Calculated properties

1. Y3Ag2Ge4 [C2/m]: r²SCAN states at the Fermi level per eV per atom of its element (Y 4d) 0.63, states at the Fermi level per eV per atom of its element (Ag 4d) 0.047, states at the Fermi level per eV per atom of its element (Ge 4s) 0.022, states at the Fermi level per eV per atom of its element (Ge 4p) 0.14
2. Cu2CdSiS4 [I-42m]: GW (G0W0@r2SCAN) quasiparticle weight at valence top 0.72, quasiparticle weight at conduction bottom 0.80